{"formula": "GaN", "case": "(Ca_Ga + Mg_Ga) complex, charge 0, spin 1, about C1 symmetry, nucleus: Ga with 4 N at 1.92 to 1.95 Å, 1.93 Å from the atom with the most spin", "xc": "PBEsol on HSE06 geometries", "remark": "the sign means little, as η is near 1", "⁶⁹Ga quadrupolar coupling constant CQ [MHz]": -8.45}